DFT results

DD-PBE0 on HSE06 geometries gives Ge on Si's site next to N on O's site in α-quartz SiO2 in P3221 (charge +1, spin 1, about C1 symmetry) (remark: such values missed their lab check; not corrected for spin contamination) a zero-field splitting D (spin-spin part only) of 54407 MHz and a size of the zero-field splitting E (spin-spin part only) of 317 MHz. HSE06 (partly with r2SCAN force constants) + T-matrix and Boltzmann transport gives a La-on-C substitution in 4H-carborundum (4H polytype, hexagonal (h) C site, charge -1, La relaxed off the site, no free-carrier scattering, 1e20 defects/cm³) (remark: the same calculation in r2SCAN missed its lab check on dopants that give free carriers; the defect's scattering is probably a little low; from a small supercell, whose images affect the defect strongly) a mean phonon-defect scattering rate (2 THz) of 3.6 ns⁻¹, a mean phonon-defect scattering rate (3 THz) of 120 ns⁻¹, a mean phonon-defect scattering rate (4 THz) of 530 ns⁻¹, a mean phonon-defect scattering rate (6 THz) of 91 ns⁻¹, a mean phonon-defect scattering rate (8 THz) of 200 ns⁻¹ and a mean phonon-defect scattering rate (12 THz) of 200 ns⁻¹. transition-state theory on CCSD(T)//PBE0-D3(BJ) predicts that the gas-phase reaction IrF3 + H2 → IrHF2 + HF (remark: not checked against measurements; the program warned about an electronic state; a large T1 diagnostic; oxidative addition wasn't searched) has a log10 of the rate per molecule in s⁻¹ under 100 Pa of the co-reactant (200 °C) of 2.0, a log10 of the rate per molecule in s⁻¹ under 100 Pa of the co-reactant (300 °C) of 2.4 and a log10 of the rate per molecule in s⁻¹ under 100 Pa of the co-reactant (400 °C) of 2.6. CCSD(T)//ωB97X-D3(BJ) predicts that the gas-phase dissociation ZnMe(NSi2H6) → ZnMe + NSi2H6 (remark: not checked against measurements) has a bond dissociation energy at 0 K of 4.33 eV. ωB97M-V//ωB97X-D3(BJ) gives the gas-phase dissociation TiOF2⁺ → TiOF + F⁺ (remark: not checked against measurements) a dissociation energy at 0 K of 12.14 eV. LAK on r2SCAN geometries gives an O atom (neighbours Zn at 2.02 Å (which has 4 O), In at 2.21 Å (5 O), In at 2.21 Å (4 O), In at 2.23 Å (6 O); 3.27 Å from the defect) at an O vacancy (charge +1; the missing O was bonded to 2 In and 2 Zn; nearest metals Zn at 2.0 Å, In at 2.0 Å, In at 2.4 Å, Zn at 2.8 Å and In at 3.4 Å) in a-InGaZnO (In:Ga:Zn = 2:1:3) (remark: not checked against measurements; a learned potential made the glass; it may ionize in a larger cell; this form is never the stable one in HSE06) an isotropic ¹⁷O hyperfine coupling of -102 MHz, a principal ¹⁷O hyperfine value (smallest in size) of -91.0 MHz, a principal ¹⁷O hyperfine value (middle in size) of -92.0 MHz and a principal ¹⁷O hyperfine value (largest in size) of -122 MHz. r2SCAN+rVV10 predicts that the reaction SiMe3(NMe2) → C5H14NSi* + H* (by C-H scission; SiMe3(NMe2) = (dimethylamino)trimethylsilane) on clean (0001) surface of cobalt (0.84 nm² cell) has a C-H distance at the transition state (a bond that the reaction breaks) of 1.79 Å, a lower bound on the transition state's imaginary frequency of 294 cm-1 and a zero-point correction to the transition-state energy (relative to the separated reactants) of -0.17 eV. r2SCAN meta-GGA gives a Zn atom (bonded to 3 O; to 4 O without the defect; 1.82 Å from the defect) at an O vacancy (charge 0; the missing O was bonded to 2 Ga and 2 Zn; nearest metals Ga at 1.2 Å, Zn at 1.8 Å, Zn at 1.9 Å, Ga at 2.6 Å and Ga at 2.9 Å) in a-InGaZnO$_{4}$ at a low density of 5.53 g/cm³ (remark: not checked against measurements; a learned potential made the glass; with the core hole its sign may differ) an initial-state Zn 1s binding-energy shift (relative to its element's mean in the defect-free film) of 0.36 eV and an initial-state Zn 1s binding-energy shift (relative to the same atom without the defect) of 0.99 eV. ωB97M-V//ωB97X-D3(BJ) predicts that the electron-attachment-induced cleavage of vapor-phase TaCl$_{5}$(AsH$_{3}$) into neutral TaCl$_{4}$(AsH$_{3}$) and the atomic chlorine anion (remark: not checked against measurements) has a thermochemical threshold energy at 0 K of -0.04 eV. LAK on r2SCAN geometries predicts that an O atom (bonded to 3 In and 1 Zn; 3.80 Å from the defect) at interstitial H (charge +1; as a hydroxyl; nearest metals In at 2.5 Å, In at 2.7 Å, In at 2.8 Å, In at 2.8 Å and In at 2.9 Å) in amorphous indium zinc oxide with an atomic In:Zn ratio of 5:1 (remark: such values missed their lab check; a learned potential made the glass) has a quadrupole coupling C_Q of ¹⁷O of -2.84 MHz. ωB97M(2) with measured sublimation enthalpies and rev-vdW-DF2's formation energy of the solid predicts that the reaction 3 Ir(CH2CHCH2)3(g) + 5 SiH3N(CH3)2(g) → Ir3Si5(s) + 32/3 CH3CHCH2(g) + 5 HCN(g) + 21/2 H2(g) (remark: the same calculation in ωB97M-V missed its lab check) has a reaction enthalpy at 298 K of 0.78 eV. DFT (PBEsol) predicts that a Re-on-Zr substitution in rock-salt zirconium(III) nitride in Fm$\bar{3}$m (remark: not checked against measurements) has a relaxation volume of -4.7 Å³, a slope of the formation energy with tensile biaxial strain in the (001) plane of 128 meV/% and a slope of the formation energy with tensile strain under uniaxial stress along [100] of 54 meV/%. r2SCAN+rVV10 gives the short-circuited TaN(111)/Pca2_1-ZrO$_{2}$(001)/TaN(111) heterostructure with each electrode terminated by its Ta plane (8 cation planes thick, rock-salt TaN strained to fit the film, abrupt single-domain model, polarization counted from cubic fluorite, planes counted from the interface that the polarization points away from) (remark: not checked against measurements; an electrode reconstructed) a density of states at the Fermi level in cation plane 1 of 0.17 per eV per cation, a density of states at the Fermi level in cation plane 2 of 0.0086 per eV per cation, a density of states at the Fermi level in cation plane 3 of 0.00084 per eV per cation, a density of states at the Fermi level in cation plane 4 of 0.00010 per eV per cation, a density of states at the Fermi level in cation plane 5 of 5.6e-05 per eV per cation and a density of states at the Fermi level in cation plane 6 of 0.00075 per eV per cation. r2SCAN meta-GGA gives wurtzite BeO with Zn on 8.33% of the cation sites (stress-free, one quasi-random Be44Zn4O48 cell, single domain) (remark: not checked against measurements) an elastic constant C11 of 418 GPa, an elastic constant C12 of 129 GPa, an elastic constant C13 of 99 GPa, an elastic constant C33 of 448 GPa and an elastic constant C44 of 130 GPa. PBE0-D3(BJ)/SMD//B3LYP-D4 gives HF attack on the germanium model cluster GeH$_{2}$(GeH$_{3}$)-GeH$_{3}$ with Ge–Ge bond rupture in aqueous solution (3 further explicit waters, etchant at 1 mol/L, direct path with no adduct) (remark: this method missed its lab check; the change with temperature is unreliable; ωB97M-V's barriers for Ge and SiGe are far above those from measured etch rates) a log10 of the Eyring rate per bond in s⁻¹ (80 °C, 1 mol/L of etchant) of -12.6. PBEsol on HSE06 geometries predicts that a vacancy of O next to a vacancy of O in HfSiO4 in I41/amd (charge +1, spin 1/2, about C2v symmetry, nucleus: O with 1 Si at 1.63 Å and 2 Hf at 2.14 to 2.22 Å, 3.51 Å from the atom with the most spin, mean of 4 alike) has an isotropic ¹⁷O hyperfine coupling a of -3.23 MHz, an axial ¹⁷O hyperfine coupling b (A∥ = a + 2b) of -1.59 MHz, a quadrupole coupling eQVzz/h of ¹⁷O of -2.29 MHz and a net spin on the atom (in its Voronoi cell) of 0.020 electrons.